Calculated properties

Within HISS, Hf3Al4B2 (R32) (remark: doubtful: the cell and its end members may not have kept one structure) is found to have a mixing enthalpy with respect to P6/mmm HfB2 and P6/mmm HfAl2 of 362.2 meV atom⁻¹.